First-principles data

Formula, Symmetry, Functional, Reflectivity at 450 nm [%], Reflectivity at 550 nm [%], Reflectivity at 633 nm [%], Reflectivity at 650 nm [%]
tetragonal Y5AgGa2, I4/mcm, DFT (r2SCAN), 38, 53, 63, 64
trigonal La2Ag2GeSi, P3m1, DFT (r2SCAN), 45, 46, 53, 55
tetragonal Ba5PdAu4, P4/mmm, DFT (r2SCAN), 37, 40, 40, 40
orthorhombic LaPt5Si2, Immm, DFT (r2SCAN), 49, 50, 54, 53
Cr23C6-type Ni20Al3B6, -, DFT (r2SCAN), 44, 54, 57, 58
monoclinic Ir2CuZn, C2/m, DFT (r2SCAN), 60, 62, 66, 66
orthorhombic Ti3Ru4Sn, Pmmm, DFT (r2SCAN), 57, 58, 57, 57
monoclinic Mg2PtGa2, C2/m, DFT (r2SCAN), 55, 67, 69, 69
tetragonal YRuIrGa2, I-4m2, DFT (r2SCAN), 44, 51, 53, 53
orthorhombic SrLaPt2Ge4, Amm2, DFT (r2SCAN), 45, 45, 46, 46
orthorhombic Ca3Ni3Cu, Cmcm, DFT (r2SCAN), 51, 52, 52, 51
orthorhombic Nb2Pd, Fmmm, DFT (r2SCAN), 59, 65, 67, 67